First-principles data

WC predicts that a (001)-oriented surface of moganite (silicon(IV) oxide) (space group C2/c, No. 15) (10.3 Å film) has a CBM depth below vacuum of 4.81 eV. In experiments on SiO2 (phase not stated), the electron affinity is 0.9 eV.